First-principles data

Crystal & Case & Method & Te 5p contribution to the orbital from which the electron is removed in vertical ionisation [%] & Root-mean-square orbital radius r_rms of the electron removed by vertical ionization [Å] \\
\hline
gaseous TeMe(CF3) & name: methyl(trifluoromethyl)tellurium & ωB97M-V//ωB97X-D3(BJ) & 94 & 1.6 \\
gaseous Te(tBu)2 & name: bis(tert-butyl)tellurium & ωB97M-V//ωB97X-D3(BJ) & 95 & 1.7 \\